Computed values

With DFT (r2SCAN), we obtain for a Sc₂Pd₂Ge(110) slab [No. 15] (9.5 Å thick layer) a surface energy per unit area of 1.6 J/m^2.

Calculations on Pt₂Te [No. 12] with DFT (r2SCAN) yield a density of electronic states g(E) within roughly 0.4 eV on either side of the Fermi level of 0.429 states/eV per atom.

With HSE06+D3(BJ), we obtain for a two-dimensional structure of Ta₃TeI₇ [No. 186] (1-layer-thick film) (remark: doubtful) an E_vac − E_CBM of 4.3 eV.

With hybrid DFT (HSE06), we obtain for a Tc₂P₃(100) slab [No. 12] (10.2 Å thick layer) (remark: doubtful: it includes the strain energy of another functional's geometry) a surface energy per unit area of 1.5 J/m^2.